First-principles data

With DFT (PBEsol), we obtain for orthorhombic V3AsN (space group Cmcm) a density of 6.94 g/cm³, an energy above competing phases of 25 meV/atom and a states at Fermi level of 0.92 per eV per atom.